Computed values

Experimentally, BaZrO3 (Pm-3m) has an electronic permittivity of 4. DFT-PBEsol predicts that barium zirconate (BaZrO3) (R-3) has a lowest optical-branch frequency at the BZ center (negative for an imaginary mode) of 103.9 cm^-1, a mean electronic dielectric constant ε_∞ of 4.284, a mean long-wavelength refractive index of 2.070 and a birefringence (n_e − n_o) of -0.081.
DFT (r2SCAN) predicts that ScGeO (P4/nmm) has a cell volume per atom of 14.3 Å³ per atom.
CHGNet 0.3.0 (machine-learned potential) gives D022 TaPd3 (I4/mmm) (+3% equibiaxial strain in (001)) (remark: without LO-TO splitting) a top zone-centre optical mode of 156 cm^-1.
MACE-MPA-0 (machine-learned potential) gives Sn4PbSe5 (I4/m) (pressure: 8 GPa) a cell volume per atom of 24.9 Å³ per atom.
hybrid DFT (HSE06) predicts that Ru3AgNi2 (P3m1) (remark: doubtful) has a lowest optical-branch frequency at the BZ center (negative for an imaginary mode) of 38.21 cm^-1.
hybrid DFT (HSE06) gives Pb6S2TeSe3 (Cm) a cell volume per atom of 29.2 Å³ per atom.
MACE-MPA-0 (machine-learned potential) gives ordered SnZnSe1.5Te0.5 (C2) (remark: doubtful: it relaxed to a cell whose proportions differ from the given one's by over 8%) a cell volume per atom of 28.9 Å³ per atom.
DFT (r2SCAN) gives ordered Y3Al0.5Ga0.5Se2 (C2/m) an average distance d_avg from Ga to the 6 nearest atoms of 2.900 Å and an average distance d_avg from Al to the 6 nearest atoms of 2.941 Å.